compound	space group	case	measured	method	result
InGa2AsSb2	#156	(10-10)-plane biaxial strain: -4.5%, cell clamped out of plane	-	DFT-HSE06	lowest optical phonon at the zone centre (negative if imaginary) 28.14 cm⁻¹
KAgRbIrH6	#216	-	-	r2SCAN+SOC	mean electron mass 0.74 m_e
Al2SSe2	#8	-	-	TM	mean electron mass 0.38 m_e
boron nitride	#216	(111) in-plane biaxial strain of -0.5%	unstrained BN (zincblende, F-43m): refractive index 2.117 (nominally at 540-590 nm)	HSE06+BSE	refractive index at 589 nm with excitons 2.245
W3Rh	#221	-	-	DFT-r2SCAN	energy of formation 0.18 eV/atom
NiAuPb2	#164	-	-	r2SCAN+rVV10	density of states within about 0.2 eV of the Fermi level 0.556 states/eV per atom; mean Fermi velocity 6.935 10⁵ m/s
BaAlGaO4	#9	-	-	DFT-PBEsol	static permittivity 12.3
VMo2Co9	#164	-	-	optB86b-vdW	density of states within about 0.4 eV of the Fermi level 0.969 states/eV per atom
Mg2Pb3S3Se2	#166	(10-10) in-plane biaxial strain of +1%	-	DFT-HSE06	theoretical smallest direct gap 1.434 eV; energy relative to the unstrained cell 1.525 meV/atom; mean in-plane stress, positive in tension 1.010 GPa
VCr2	#12	-	-	DFT-PBEsol	lowest optical phonon at the zone centre (negative if imaginary) 234.4 cm⁻¹
LaLuV2O8	#119	(001) in-plane biaxial strain of +1%	-	DFT-PBEsol	lowest optical phonon at the zone centre (negative if imaginary) 88.95 cm⁻¹; mean electronic relative permittivity 4.334; long-wavelength refractive index (mean over directions) 2.082; birefringence (extraordinary less ordinary index) 0.217
LaThN2I	#11	under 2 GPa	-	DFT-PBEsol	lowest optical phonon at the zone centre (negative if imaginary) 45.24 cm⁻¹